Simulation summary

compound & symmetry & theory & remark & direction-averaged hole mass m$_h$ (harmonic mean) [m_0] \\
\hline
CsInSe & Cmcm, no. 63 & HISS & doubtful: the gap is so narrow that the bands may be inverted & 0.115 \\